crystal	space group	system	method	result
Zn2ZrS4	Pnnm	-	r2SCAN+rVV10	calculated density 4.08 g/cc; energy relative to the most stable decomposition products 63 meV/atom; cohesion energy 4.36 eV per atom
L21 Co2HfSi	-	-	DFT-r2SCAN	calculated density 10.39 g/cc; energy relative to the most stable decomposition products 70 meV/atom; cohesion energy 5.69 eV per atom; Fermi-level density of states 0.17 per eV per atom
CuInSnGeAs4	Pc	-	HSE06 with spin-orbit coupling	difference between the direct and fundamental band gaps (HSE06+SOC) 0.00 eV; HSE06 band gap reduction due to spin-orbit coupling 0.08 eV
CdBe2O3	P-421m	-	DFT-r2SCAN	calculated density 5.39 g/cc; energy relative to the most stable decomposition products 51 meV/atom; cohesion energy 5.22 eV per atom
Ta2Fe4AlSi	P4/mmm	(112) surface	DFT-r2SCAN	specific surface energy 2.56 J/m^2
Sc3CrC4	P63/mmc	-	DFT-r2SCAN	magnetic moment per atom 0.00 μB/atom
Cu2O(SeO4)	C2/m	-	r2SCAN+rVV10	calculated density 4.80 g/cc; cohesion energy 3.88 eV per atom
YTiNb	I4/mmm	-	DFT-r2SCAN	calculated band gap E_g 0.00 eV
BaGe2O4	Pna21	-	DFT-r2SCAN	atomic volume 18.4 A^3/atom
MnPd2Zn	Pmma	-	DFT-r2SCAN	calculated density 9.48 g/cc; energy relative to the most stable decomposition products 111 meV/atom; cohesion energy 3.68 eV per atom; Fermi-level density of states 0.28 per eV per atom
GaSn2Sb	I-42m	-	r2SCAN+rVV10	ΔH_f -0.08 eV per atom
SrTi2H6	P-1	-	r2SCAN+rVV10	calculated density 3.32 g/cc; energy relative to the most stable decomposition products 54 meV/atom; cohesion energy 3.42 eV per atom; Fermi-level density of states 0.22 per eV per atom